Calculated properties

Crystal; Space group; Functional; Remark; Result
ordered ScSe0.8S0.2; I4/m; DFT-r2SCAN; -; "L* 70; redness (a*) 8; CIELAB b* 46; CIELAB chroma 47"
SrCa4O5; C2/m; DFT-r2SCAN; -; "electric field gradient Vzz at Sr 3.00 ×10²¹ V/m²; EFG asymmetry parameter η at the Sr site 0.56; absolute value of eQV_zz/h at the strontium nucleus 22.1 MHz; highest Sr NQR frequency 3.59 MHz"
SrPtPuO6; P-31c; DFT-r2SCAN; -; "convex hull distance ΔE_hull 72 meV per atom; E_coh 5.23 eV per atom; ρ 7.66 g/cm3; DFT+SOC formation energy -2.213 eV per atom"
Bi4As3Te; Pm; r²SCAN+rVV10; -; DOS at the Fermi level 0.39 per eV per atom
YAuIn2; P4/mmm; DFT-r2SCAN; -; atomic volume 22.7 Å³/atom
LiTlPaSe3; P2_1/m; r²SCAN+rVV10 shifted to the HSE06 gap; -; "refractive index in the long-wavelength limit 2.40; high-frequency relative permittivity 5.74; refractive index n (λ = 589 nm) 2.54; zero-frequency electronic birefringence Δn(0) 0.119; refractive-index anisotropy at 589 nm 0.163; optical absorption edge at 1 μm⁻¹ (direct transitions only) 2.37 eV"
Cs4UGe8O20; P2_1/c; r²SCAN+U; -; ΔEf -2.16 eV per atom
NbPt9Ga2; P4/mmm; DFT-r2SCAN; -; ΔEf -0.57 eV per atom
W5N6; P6_3/mcm; DFT-r2SCAN; -; "real part of the dielectric function at 633 nm 12; dielectric loss factor ε″ at 633 nm wavelength 19"
CsPO2F2; Pnma; DFT-HSE06; -; "calculated direct gap Eg^dir 7.28 eV; calculated SOC-corrected band gap 7.25 eV"
SmOsSi3; I4mm; DFT-r2SCAN; metallic, and in good metals electrons carry most of the heat; "bulk-to-shear modulus ratio 1.98; P-wave velocity VP 5.25 km s⁻¹; transverse elastic wave velocity vt 2.88 km s⁻¹; Debye velocity 3.21 km s⁻¹; TD 368 K; κ_min 0.91 W/(m·K)"
Y3Mg3RhPtCu; P-6; DFT-r2SCAN; metallic, and in good metals electrons carry most of the heat; "bulk-to-shear modulus ratio 3.28; P-wave velocity VP 4.26 km s⁻¹; transverse elastic wave velocity vt 1.98 km s⁻¹; Debye velocity 2.23 km s⁻¹; TD 241 K; κ_min 0.60 W/(m·K)"